1. tetragonal HfZr2SiO8 (No. 121): DSH theoretical band gap 6.86 eV
2. MgPd5 (Cmmm), at 1.5 GPa: PET-OMat-S (machine-learned potential) (remark: without LO-TO splitting) highest zone-center phonon frequency 255 cm⁻¹
3. orthorhombic ordered BaHf0.5Ti0.5RhP2 (No. 21): SevenNet-l3i5 (machine-learned potential) transverse speed of sound in a polycrystal 2.049 km/s, elastic Debye temperature 245.5 K
4. Y3Ru2Au (P4/mmm), -1.5% uniaxial strain along [100]: r2SCAN lattice constant c 10.61 Å, density 8.960 g/cm³, mean distance to the nearest neighbour 2.948 Å, shortest distance from Y to its first shell of neighbours 2.903 Å, longest distance from Y to its first shell of neighbours 3.436 Å, mean transverse strain 0.471 %